Calculated properties

* Hf₃O₈Zr [P1, triclinic]: DFT (PBE) cell volume per atom 11 Å3/atom